First-principles data

Calculations on the gas-phase protolysis MoCl4 + PH3 → Mo(PH2)Cl3 + HCl with ωB97M-V//ωB97X-D3(BJ) yield an Eckart tunneling correction factor for the highest transition state at 100 °C of 2, an Eckart tunneling correction factor for the highest transition state at 200 °C of 1.5, an Eckart tunneling correction factor for the highest transition state at 300 °C of 1.3 and an Eckart tunneling correction factor for the highest transition state at 400 °C of 1.2.
Calculations on the gas-phase protolysis WH2Cp2 + CH3CH2OH → WH(CH3CH2O)Cp2 + H2 with ωB97M-V//ωB97X-D3(BJ) yield an Eckart tunneling correction factor for the highest transition state at 100 °C of 4.8, an Eckart tunneling correction factor for the highest transition state at 200 °C of 2.3, an Eckart tunneling correction factor for the highest transition state at 300 °C of 1.7 and an Eckart tunneling correction factor for the highest transition state at 400 °C of 1.5.
Calculations on the gas-phase abstraction Mo((CH3)3CN)2(N(CH3)2)2 + CH3 → Mo((CH3)3CN)2(CH3NCH2)(N(CH3)2) + CH4 with ωB97M-V//ωB97X-D3(BJ) yield an Eckart tunneling correction factor for the highest transition state at 100 °C of 4.2, an Eckart tunneling correction factor for the highest transition state at 200 °C of 2.4, an Eckart tunneling correction factor for the highest transition state at 300 °C of 1.8 and an Eckart tunneling correction factor for the highest transition state at 400 °C of 1.5.
With ωB97M-V//ωB97X-D3(BJ), we obtain for the vapor-phase conversion of NiCl2 and GeH4 into NiHCl and GeH3Cl by exchange of ligands an Eckart tunneling correction factor for the highest transition state at 100 °C of 1, an Eckart tunneling correction factor for the highest transition state at 200 °C of 1, an Eckart tunneling correction factor for the highest transition state at 300 °C of 1 and an Eckart tunneling correction factor for the highest transition state at 400 °C of 1.
With ωB97M-V//ωB97X-D3(BJ), we obtain for the gas-phase reaction Al(C2H5)3 + CH3SH → Al(C2H5)2(CH3S) + C2H6 an Eckart tunneling correction factor for the highest transition state at 100 °C of 1.9, an Eckart tunneling correction factor for the highest transition state at 200 °C of 1.5, an Eckart tunneling correction factor for the highest transition state at 300 °C of 1.3 and an Eckart tunneling correction factor for the highest transition state at 400 °C of 1.2.
With ωB97M-V//ωB97X-D3(BJ), we obtain for the gas-phase protolysis WH2Cp2 + CH3SH → WH2(CH3S)Cp + CpH an Eckart tunneling correction factor for the highest transition state at 100 °C of 1, an Eckart tunneling correction factor for the highest transition state at 200 °C of 1, an Eckart tunneling correction factor for the highest transition state at 300 °C of 1 and an Eckart tunneling correction factor for the highest transition state at 400 °C of 1.
Calculations on the gas-phase reaction WH(CH3)5 + H2 → WH2(CH3)4 + CH4 with ωB97M-V//ωB97X-D3(BJ) yield an Eckart tunneling correction factor for the highest transition state at 100 °C of 1.4, an Eckart tunneling correction factor for the highest transition state at 200 °C of 1.2, an Eckart tunneling correction factor for the highest transition state at 300 °C of 1.1 and an Eckart tunneling correction factor for the highest transition state at 400 °C of 1.1.
Calculations on the gas-phase protolysis Ni(CH2CHCH2)Cp + PH3 → Ni(CH2CHCH2)(PH2) + CpH with ωB97M-V//ωB97X-D3(BJ) yield an Eckart tunneling correction factor for the highest transition state at 100 °C of 1, an Eckart tunneling correction factor for the highest transition state at 200 °C of 1, an Eckart tunneling correction factor for the highest transition state at 300 °C of 1 and an Eckart tunneling correction factor for the highest transition state at 400 °C of 1.
With ωB97M-V//ωB97X-D3(BJ), we obtain for gas-phase Ir(Me-amd)(CO)2 + Cl -> Ir(CH3NC(CH3)NCH2)(CO)2 + HCl (Me-amd: N,N'-dimethylacetamidinate) an Eckart tunneling correction factor for the highest transition state at 100 °C of 1, an Eckart tunneling correction factor for the highest transition state at 200 °C of 1, an Eckart tunneling correction factor for the highest transition state at 300 °C of 1 and an Eckart tunneling correction factor for the highest transition state at 400 °C of 1.
With ωB97M-V//ωB97X-D3(BJ), we obtain for the gas-phase reaction SiH(CH3)2(NH2) + NH3 → SiH(CH3)(NH2)2 + CH4 an Eckart tunneling correction factor for the highest transition state at 100 °C of 3, an Eckart tunneling correction factor for the highest transition state at 200 °C of 1.9, an Eckart tunneling correction factor for the highest transition state at 300 °C of 1.5 and an Eckart tunneling correction factor for the highest transition state at 400 °C of 1.3.
With ωB97M-V//ωB97X-D3(BJ), we obtain for the gas-phase abstraction MoH2(EtCp)2 + H → MoH2(cyclo[C(CH2CH2)CHCHCHCH])(EtCp) + H2 an Eckart tunneling correction factor for the highest transition state at 100 °C of 3.8, an Eckart tunneling correction factor for the highest transition state at 200 °C of 2.3, an Eckart tunneling correction factor for the highest transition state at 300 °C of 1.7 and an Eckart tunneling correction factor for the highest transition state at 400 °C of 1.5.
With ωB97M-V//ωB97X-D3(BJ), we obtain for the gas-phase oxidative addition of Cl2 to the Rh amidinate Rh(Me-amd)(CO)2 to give Rh(Me-amd)Cl2(CO)2 (Me-amd: N,N'-dimethylacetamidinate) (remark: spin-contaminated) an Eckart tunneling correction factor for the highest transition state at 100 °C of 1, an Eckart tunneling correction factor for the highest transition state at 200 °C of 1, an Eckart tunneling correction factor for the highest transition state at 300 °C of 1 and an Eckart tunneling correction factor for the highest transition state at 400 °C of 1.